First-principles data

* Zn2Ru5B4 in Pbam: r²SCAN imaginary part of the interband dielectric function at 0.5 eV 37, imaginary part of the interband dielectric function at 0.75 eV 21, imaginary part of the interband dielectric function at 1 eV 20, imaginary part of the interband dielectric function at 1.25 eV 19, imaginary part of the interband dielectric function at 1.5 eV 20, imaginary part of the interband dielectric function at 2 eV 22
* Rb2Ag2PuSe4 in C2/m: r2SCAN+rVV10 rubidium 4p occupation number per atom 6.0, band center ε_4p − E_VBM of occupied Rb states -11.02 eV, silver 4d occupation number per atom 9.8, band center ε_4d − E_VBM of occupied Ag states -3.76 eV, plutonium 6d occupation number per atom 2.4, plutonium 5f occupation number per atom 5.1